| Formula | Space group | Case | Method | Remark | C_Q(⁵⁵Mn) [MHz] |
|---|---|---|---|---|---|
| wurtzite GaN | P63mc | Mn on Ga's site next to Zn on Ga's site, charge 0, spin 3/2, about Cs symmetry, nucleus: Mn with 4 N at 1.81 to 1.94 Å, part of the defect and with the most spin | DD-PBE0 on HSE06 geometries | not checked against measurements | 72.1 |